PBEsol gives a (11-20) slab of hexagonal BaCaS2 [P63/mmc, no. 194] (10.4-Å-thick slab) a surface energy γ of 0.73 J/m2. PBEsol gives a (010) slab of orthorhombic ScWO4 [Cmmm, no. 65] (3.5-Å-thick slab) a surface energy γ of 0.94 J/m2. SevenNet-0 (machine-learned potential) predicts that the (101) surface of MnCo4 [I4/m] (8.7 Å film) has a surface energy γ of 1.96 J/m2. MACE-MPA-0 (machine-learned potential) predicts that a (001) slab of monoclinic AgBO2 [C2/c, no. 15] (7.6-Å-thick slab) has a surface energy γ of 0.49 J/m2.